Simulation summary

Calculations on a ferroelectric Pca2_1 Hf0.5Zr0.5O2(001) film sandwiched between Mo(110) electrodes under short-circuit conditions (8 cation planes thick, ordered alloy, bcc Mo strained to fit the film, abrupt single-domain model, polarization counted from cubic fluorite, with 1/2 O removed and 1/2 F added for each outermost cation at its top interface, at the bottom electrode) with r²SCAN+rVV10 (remark: this method missed its lab check; includes any change in the interface's bonding) yield a change in the electron barrier on polarization switching (pointing away from the electrode minus toward it) of 0.06 eV and an effective screening length of 0.005 Å.